Calculated properties

Compound  Space group  Case  Method  Surface energy per unit area [J/m2]
(0 1 0)-oriented Ca2Ni surface  Pnma  9.9 Å film  MACE-MPA-0 (machine-learned potential)  0.64